DFT results

According to PBEsol on HSE06 geometries, Cl on C's site next to Si on C's site in 4H-SiC (space group P63mc) (4H polytype, charge +2, spin 1/2, on the hexagonal site of C and the quasi-cubic site of C, about Cs symmetry, nucleus: C with 4 Si at 1.87 to 1.89 Å, 4.38 Å from the atom with the most spin) has an isotropic ¹³C hyperfine coupling constant of 21.8 MHz, a ¹³C anisotropic hyperfine parameter b (A∥ = a + 2b) of 1.44 MHz and a N↑ − N↓ in the atom's Voronoi cell of 0.015 electrons.